Simulation summary

r²SCAN predicts that a neutral Cd vacancy (site 2 of 3) in triclinic Mg3Cd3Se4Te2 in P1, #1 (24-atom supercell, referenced to the pure elements) has a formation energy E_f of 3.8 eV.
HSE gives orthorhombic Ti5Ir6Zn in Immm, #71 a calculated energy gap of 0.0 eV.
HSE predicts that the rhombohedral MgLa2HfO6 (11-20) surface in R-3, #148 (11.4 Å thin film) has a calculated minimum vertical band gap of 5.226 eV.
GGA-PBEsol gives Y2ZrIr3 in P63/mmc a bulk elastic modulus of 168 GPa.
HSE gives a neutral C vacancy (next to 2 Ti and 4 V) in TiVC in I-4m2 (30-atom cell, from the pure elements) (remark: doubtful: it includes the strain energy of another functional's geometry) a formation energy E_f of 2.7 eV.
MN15-L predicts that N incorporated on the C sublattice (site 4 of 8) in trigonal TiSi7C8 in P3m1, #156 (doped with 4.17% nitrogen) (remark: doubtful) has a calculated largest gap near E_F of 0.597 eV.
rVV10 gives a 2D form of trigonal Li2PdI6 in P-31m, #162 (2 monolayers) an energy of cleavage of 0.3 J/m^2.
LDA predicts that the tetragonal Sc5In2Al (100) surface in I4/mmm, #139 (4.5 Å thin film) has an E_vac − E_F of 2.8 eV.
SevenNet-l3i5 (machine-learned potential) predicts that rhombohedral Rh2Co3 in R-3m, #166 has an elastic stiffness c44 of 80.03 GPa, an isotropic Poisson ratio (VRH) of 0.317, a polycrystalline longitudinal elastic wave velocity v_l of 5.715 km s⁻¹, a transverse sound velocity v_t of the polycrystalline aggregate of 2.959 km s⁻¹ and a Debye temperature from elastic constants of 428.3 K.
r²SCAN gives La2Y4Sn3N2 in I-4m2 a formation energy from the elements of -1.2 eV per atom.
GGA-PBEsol gives Mg5HfAu6 in C2/m a formation energy from the elements of -0.6 eV per atom.
vdW-DF-C09 gives monoclinic Sn5HgSe6 in C2/m, #12 a calculated energy gap of 0.0 eV.
HSE gives a neutral In-on-La antisite defect (14-fold site) in trigonal La9In3C2 in P-3m1, #164 (28-atom simulation cell) a DOS within ~0.4 eV of E_F of 0.560 states/eV per atom.
HSE gives the neutral O self-interstitial in trigonal Sr3Al2SnO9 in P-3m1, #164 (45-atom simulation cell) a DOS within ~0.4 eV of E_F of 0.372 states/eV per atom.
HSE predicts that In incorporated on the W sublattice in triclinic copper tungstate (1 out of 4) (remark: not the ground state) has a substitution energy E_sub of 8.8 eV.
OFR2 predicts that Ga substituting for Sb (next to 6 Se) in Sb2Se2Te in R3m (1 in 14) (remark: doubtful: it includes the strain energy of another functional's geometry) has a substitution energy E_sub of -0.2 eV.
HSEsol predicts that the (110) surface of Sc4TiO4Se4 in C2/m (10.1 Å film) has an electron affinity (EA) of 4.8 eV.
r²SCAN gives a neutral Zr vacancy in hexagonal ZrCuSn in P63mc, #186 (36-atom simulation cell) a DOS within ~0.4 eV of E_F of 0.361 states/eV per atom.
HSE gives a neutral C vacancy (next to 3 Hf and 3 Ti) in trigonal TiHf2C2N in P3m1, #156 (24-atom simulation cell) a DOS within ~0.4 eV of E_F of 0.203 states/eV per atom.
r²SCAN gives the (010) surface of InBNP in Cm (6.0 Å film) a mean nearest-neighbour (NN) spacing of 1.725 Å, a distance between the top and bottom atomic planes of the slab of 5.679 Å and a minimum atomic pair distance r_min of 1.313 Å.
HSE gives a neutral Hf-on-Pt antisite defect in orthorhombic HfPtGe in Pnma, #62 (24-atom supercell, referenced to the pure elements) (remark: doubtful: it includes the strain energy of another functional's geometry) a formation energy E_f of 2.2 eV.
GGA-PBEsol gives MgGeN2 in I-42d a cell volume per atom of 12 Å^3/atom.
r²SCAN gives monoclinic MoIr4Cu3Al4 in C2, #5 a unit-cell edge length a of 8.154 Å, a lattice parameter b of 4.644 Å and a c-axis length of 8.709 Å.
WC predicts that Cd incorporated on the Li sublattice in trigonal lithium iodate (LiIO3) in P3, #143 (1 out of 6) (remark: doubtful: it includes the strain energy of another functional's geometry) has a substitution energy E_sub of 3.4 eV.
r²SCAN gives O incorporated on the F sublattice (4-fold site) in rhombohedral Na2ScAgF6 in R3, #146 (1 out of 24) a substitution energy E_sub of 3.5 eV.
r2SCAN+SOC predicts that the tetragonal PdAl4Si (110) surface in I41/amd, #141 (6.3 Å thin film) (remark: doubtful: it includes the strain energy of another functional's geometry) has a surface formation energy of 1.2 J/m^2.
WC predicts that rhombohedral MgLaAu4Zn2 in R-3m, #166 has a DOS within ~0.4 eV of E_F of 0.419 states/eV per atom.
r²SCAN predicts that Co2PtAl4 in C2/m has a cell volume per atom of 13 Å^3/atom.
PET-MAD-S 1.6 (machine-learned potential) predicts that a neutral N interstitial defect in triclinic IrRh2Al8 in P1, #1 (33-atom supercell, referenced to the pure elements) has a formation energy E_f of -0.1 eV.
vdW-DF-cx gives trigonal Au6GeBi2 in P-3m1, #164 a DOS within ~0.2 eV of E_F of 0.337 states/eV per atom.
HSE gives the (10-10) surface of AuIn in P63/mmc (7.4 Å film) a calculated energy gap of 0.0 eV. In experiments on bulk AuIn (phase not stated), the band gap is 0 eV (a metal, no gap).
GGA-PBEsol predicts that the neutral N self-interstitial in orthorhombic Zr6NO2 in Pnnm, #58 (36-atom simulation cell) has a DOS within ~0.4 eV of E_F of 0.554 states/eV per atom.